First-principles data

## SrPd2Ge2 (I4/mmm)
DFT (PBEsol) results
ρ(300 K) for 8 nm × 8 nm wire: 33.5 micro-ohm cm

## Zr2Ni (I4/mmm), (103) face
r2SCAN meta-GGA results
surface formation energy: 1.54 J m⁻²

## Ba2SiTe4 (P21/m)
r2SCAN meta-GGA results
modulus of rigidity (G): 11 GPa
Young's modulus: 28 GPa

## Y3AlS6 (Cmc21)
r2SCAN meta-GGA results
net magnetization: 0.00 Bohr magnetons per atom

## SrSCl (Cmce)
r2SCAN+rVV10 results
net magnetization: 0.00 Bohr magnetons per atom

## Y2TiO5 (Pnma)
r2SCAN, of the electrons alone, at long wavelengths results
optical birefringence: 0.170
index of refraction: 2.292

## Ti3PtN (Cmcm)
r2SCAN+rVV10 results
net magnetization: 0.00 Bohr magnetons per atom

## Li4Ag4Cd3 (Immm)
r2SCAN meta-GGA results
modulus of rigidity (G): 21 GPa
Young's modulus: 55 GPa

## Sc5As2 (C2/c), (11-3) surface
r2SCAN meta-GGA results
work function: 3.38 eV

## Mg2ZrSn (P4/mmm), (110) face
r2SCAN meta-GGA results
surface formation energy: 1.23 J m⁻²

## Y3VO6 (R-3)
r2SCAN+U results
Λ_50 (r2SCAN+U phonon BTE, 300 K): 24.3 nm
relative weight of four-phonon processes in the scattering of heat-conducting phonons at room temperature (r2SCAN+U Boltzmann transport): 2.6 %

## CuAs (P63/mmc)
DFT (PBEsol) results
ω_log: 11.3 meV
intrinsic London penetration depth: 33 nm
coherence length ξ of the defect-free superconductor: 205 nm
superconducting gap anisotropy on the Fermi surface: 37 %
λ⟨ω²⟩: 138 meV²

## Li2PtH6 (Fm-3m)
r2SCAN meta-GGA results
crystallographic density D_x: 4.77 g/cm3
energy relative to the most stable decomposition products: -44 meV/atom
atomization energy per atom: 2.96 eV atom⁻¹

## Ca2V3O8 (C2/m)
r2SCAN+U results
Λ_50 (r2SCAN+U phonon BTE, 300 K): 32.1 nm
relative weight of four-phonon processes in the scattering of heat-conducting phonons at room temperature (r2SCAN+U Boltzmann transport): 4.6 %
ratio of polycrystalline (50 nm grains) to single-crystal lattice thermal conductivity at room temperature in r2SCAN+U: 61.3 %

## AgAl8 (P-3m1)
r2SCAN meta-GGA results
mean atomic volume: 16.1 Å3/atom

## InAl2F9 (P-3c1)
r2SCAN meta-GGA results
net magnetization: 0.00 Bohr magnetons per atom